At the r2SCAN level, Zr5Ga (P4/mmm) shows a density of states at the Fermi energy of 1.13 per eV per atom.